{"formula": "zircon-type ZrSiO4", "case": "vacancy on the oxygen sublattice, charge -1, spin 1/2, about Cs symmetry, nucleus: O with 1 Si at 1.61 Å and 2 Zr at 2.21 to 2.26 Å, 2.26 Å from the atom with the most spin", "xc": "HSE06 hybrid DFT", "¹⁷O HFC principal value Aii (lowest in magnitude) [MHz]": 2.04, "intermediate-magnitude principal value of the ¹⁷O hyperfine tensor [MHz]": 5.13, "oxygen-17 hyperfine interaction tensor eigenvalue farthest from zero [MHz]": 5.49, "core-polarization contribution to the ¹⁷O isotropic hyperfine coupling constant [MHz]": 0.22}
{"formula": "gaseous Y(EtCp)2", "case": "name: bis(ethylcyclopentadienyl)yttrium", "xc": "r2SCAN-D4//ωB97X-D3(BJ)", "remark": "not checked against measurements", "first vertical ionization energy [eV]": 4.63, "adiabatic IE with rearrangement upon ionization [eV]": 4.27, "E(neutral) − E(anion) with both at the neutral equilibrium geometry [eV]": 0.35, "adiabatic electron affinity (AEA) [eV]": 0.45, "anion vertical electron detachment energy (VEDE) [eV]": 0.45}
{"formula": "solute S atom at the [1-10] symmetric tilt CSL boundary Σ19(331) in FCC Cu", "case": "on a Cu site at a distance of 1.1 Å from the grain boundary plane, 1 solute atom per 1.11 nm² of boundary", "xc": "r2SCAN meta-GGA", "remark": "this method missed its lab check", "impurity segregation energy with respect to the substitutional position in bulk Cu (negative = attractive) [eV]": -0.46}
{"formula": "fcc Cu(111) capped with a thin melt-quenched TiN layer", "case": "layer loading 43 atoms per square nanometre, mean of 2 model structures, 89 Å² cell in plane", "xc": "LAK + Boltzmann transport", "remark": "the same calculation in r2SCAN missed its lab check; a learned potential made the layer; so thin a layer can crystallize, which makes the result depend on the cell", "drift-momentum loss fraction 1 − p on electron scattering (specular = 0)": 0.904, "surface-scattering contribution to the resistivity–thickness product per surface, thick-film limit [μΩ cm nm]": 10.62}
{"formula": "O-site F dopant in low-density a-InGaZnO4 (5.24 g/cc)", "case": "3-fold O site, pre-defect distances 1.82/1.89 Å to Ga and 2.03 Å to Zn", "xc": "HSE06 hybrid DFT", "remark": "a learned potential made the glass; not checked against measurements; one site in one model; includes a lasting rearrangement of the glass", "(-/+) defect level below the bottom of the conduction band [eV]": -0.47}
{"formula": "monoclinic HfO2", "sg": "P21/c", "case": "As on Hf's site, charge +1, atom: O with 1 As at 1.81 Å and 2 Hf at 2.13 to 2.20 Å, 1.8 Å from the defect", "xc": "PBEsol ΔSCF on r2SCAN geometries", "remark": "such values missed their lab check", "O 1s core-level shift relative to the same site in the perfect crystal [eV]": 0.85, "O 1s core-level shift with respect to the site-averaged pristine bulk value [eV]": 0.62}
{"formula": "reaction Ru(cymene)(tmm)* → Ru(CH2C(CH)CH2)(cymene)* + H* on Ru(0001) precovered with 10.1 H per nm²", "case": "1.59 nm² cell, cymene: p-cymene, tmm: trimethylenemethane", "xc": "RPBE//rev-vdW-DF2", "remark": "the search may have missed a lower arrangement of the layer; the clean surface's value is doubtful; the top lies below the separated reactants or products", "ΔEa,app (covered − clean), with gas-phase reference states [eV]": 0.15}
{"formula": "As + Rb system (two neutral atoms in free space)", "case": "lowest-energy state found, classical scattering from the repulsive branch, as a function of c.m. collision energy", "xc": "scalar-relativistic PBE0", "remark": "not checked against measurements", "diffusion cross-section Q⁽¹⁾ at E = 100 eV [Å²]": 4.52, "diffusion cross-section Q⁽¹⁾ at E = 300 eV [Å²]": 2.71, "diffusion cross-section Q⁽¹⁾ at E = 1000 eV [Å²]": 1.45, "diffusion cross-section Q⁽¹⁾ at E = 3000 eV [Å²]": 0.760}